{"compound": "amorphous oxide with a metal composition of In:Ga:Zn = 4:1:1", "system": "O atom (bonded to 3 In; 3.55 Å from the defect) at an O vacancy (charge 0; the missing O was bonded to 3 In; nearest metals In at 1.5 Å, In at 1.9 Å, In at 2.9 Å, In at 3.5 Å and In at 3.7 Å)", "method": "r2SCAN", "remark": "such values missed their lab check; a learned potential made the glass; the structure isn't a minimum in HSE06", "electric quadrupole coupling constant C_Q of the O-17 nucleus [MHz]": 4.44, "electric field gradient asymmetry parameter": 0.37}
{"compound": "low-density a-InGaZnO4 (ρ = 5.53 g/cm³)", "system": "O atom (bonded to 1 In, 1 Ga and 1 Zn; 2.75 Å from the defect) at interstitial H (charge +1; as a hydroxyl; nearest metals In at 2.6 Å, Ga at 2.6 Å, In at 3.0 Å, Ga at 3.0 Å and Zn at 3.5 Å)", "method": "LAK on r²SCAN geometries", "remark": "such values missed their lab check; a learned potential made the glass; includes a lasting rearrangement of the glass", "electric quadrupole coupling constant C_Q of the O-17 nucleus [MHz]": 4.67}
{"compound": "amorphous Ga2O3", "system": "O atom (bonded to 3 Ga; 2.94 Å from the defect) at an O vacancy (charge 0; the missing O was bonded to 3 Ga; nearest metals Ga at 1.5 Å, Ga at 1.6 Å, Ga at 2.5 Å, Ga at 3.3 Å and Ga at 3.3 Å)", "method": "r2SCAN", "remark": "such values missed their lab check; a learned potential made the glass", "electric quadrupole coupling constant C_Q of the O-17 nucleus [MHz]": 6.38, "electric field gradient asymmetry parameter": 0.07}
{"compound": "amorphous In-Ga-Zn oxide (In:Ga:Zn = 10:1:1)", "system": "O atom (bonded to 3 In; 3.31 Å from the defect) at an O vacancy holding one H (charge -1; as H on metal; the missing O was bonded to 3 In; nearest metals In at 2.1 Å, In at 2.1 Å, In at 3.1 Å, In at 3.6 Å and Ga at 3.7 Å)", "method": "r2SCAN", "remark": "such values missed their lab check; a learned potential made the glass; it may ionize in a larger cell; metals trap two of the electrons, and in HSE06 such forms are almost never as stable as charge +1; includes a lasting rearrangement of the glass", "electric quadrupole coupling constant C_Q of the O-17 nucleus [MHz]": 4.30, "electric field gradient asymmetry parameter": 0.20}
{"compound": "amorphous oxide with a metal composition of In:Ga:Zn = 1:2:1", "system": "O atom (bonded to 1 In and 2 Ga; 3.68 Å from the defect) at interstitial H (charge +1; as a hydroxyl; nearest metals Ga at 2.4 Å, In at 2.6 Å, In at 2.7 Å, In at 2.9 Å and In at 3.0 Å)", "method": "HSE06 on r²SCAN geometries", "remark": "such values missed their lab check; a learned potential made the glass", "electric quadrupole coupling constant C_Q of the O-17 nucleus [MHz]": -4.77}
{"compound": "In-Ga-O in the amorphous phase (In:Ga at. ratio 1:1)", "system": "O atom (bonded to 2 Ga; to 1 In and 2 Ga without the defect; 1.80 Å from the defect) at interstitial H (charge -1; as a hydroxyl; nearest metals Ga at 2.5 Å, In at 2.7 Å, Ga at 2.8 Å, In at 3.1 Å and Ga at 3.3 Å)", "method": "r2SCAN", "remark": "such values missed their lab check; a learned potential made the glass; it may ionize in a larger cell; metals trap two of the electrons, and in HSE06 such forms are almost never as stable as charge +1; includes a lasting rearrangement of the glass", "electric quadrupole coupling constant C_Q of the O-17 nucleus [MHz]": 4.41, "electric field gradient asymmetry parameter": 0.75}
{"compound": "amorphous oxide with a metal composition of In:Ga:Zn = 1:3:2", "system": "O atom (bonded to 2 Ga and 1 Zn at 1.81 to 2.07 Å) (the lower in coupling of 2 such), quenched sample no. 7, free of defects", "method": "LAK on r²SCAN geometries", "remark": "such values missed their lab check; a learned potential made the glass", "electric quadrupole coupling constant C_Q of the O-17 nucleus [MHz]": 3.62}
{"compound": "In-Zn-O in the amorphous phase (In:Zn at. ratio 1:1)", "system": "O atom (bonded to 4 In; 2.99 Å from the defect) at an O vacancy holding one H (charge +1; as H on metal; the missing O was bonded to 4 In; nearest metals In at 2.1 Å, In at 2.1 Å, In at 2.4 Å, In at 2.5 Å and In at 3.6 Å)", "method": "r2SCAN", "remark": "such values missed their lab check; a learned potential made the glass; the sign means little, as η is near 1", "electric quadrupole coupling constant C_Q of the O-17 nucleus [MHz]": 0.93, "electric field gradient asymmetry parameter": 0.99}
{"compound": "amorphous oxide with a metal composition of In:Ga:Zn = 4:2:3", "system": "O atom (bonded to 1 In and 2 Ga; 3.27 Å from the defect) at an O vacancy (charge 0; the missing O was bonded to 1 In, 1 Ga and 1 Zn; nearest metals Ga at 1.5 Å, Zn at 1.6 Å, In at 2.1 Å, In at 3.2 Å and In at 3.4 Å)", "method": "HSE06 on r²SCAN geometries", "remark": "such values missed their lab check; a learned potential made the glass", "electric quadrupole coupling constant C_Q of the O-17 nucleus [MHz]": -5.02}
{"compound": "amorphous oxide with a metal composition of In:Ga:Zn = 2:1:1", "system": "O atom (bonded to 3 In; 3.18 Å from the defect) at interstitial H (charge -1; as H on metal; nearest metals Ga at 1.9 Å, In at 2.0 Å, Zn at 2.5 Å, In at 3.0 Å and In at 3.1 Å)", "method": "r2SCAN", "remark": "such values missed their lab check; a learned potential made the glass; usually not the lowest form at this charge", "electric quadrupole coupling constant C_Q of the O-17 nucleus [MHz]": 4.22, "electric field gradient asymmetry parameter": 0.23}
{"compound": "amorphous oxide with a metal composition of In:Ga:Zn = 2:1:2", "system": "O atom (bonded to 2 In, 1 Ga and 1 Zn; 3.01 Å from the defect) at an O vacancy holding two H (charge +2; as one H on metal and a hydroxyl; the missing O was bonded to 3 In and 1 Ga; nearest metals Ga at 1.8 Å, In at 2.3 Å, In at 2.5 Å, In at 2.5 Å and Ga at 3.6 Å)", "method": "r2SCAN", "remark": "such values missed their lab check; a learned potential made the glass", "electric quadrupole coupling constant C_Q of the O-17 nucleus [MHz]": -3.37, "electric field gradient asymmetry parameter": 0.66}
{"compound": "amorphous oxide with a metal composition of In:Ga:Zn = 2:2:1", "system": "O atom (bonded to 2 In and 1 Zn at 1.95 to 2.15 Å), quenched sample no. 7, free of defects", "method": "LAK on r²SCAN geometries", "remark": "such values missed their lab check; a learned potential made the glass", "electric quadrupole coupling constant C_Q of the O-17 nucleus [MHz]": 5.76}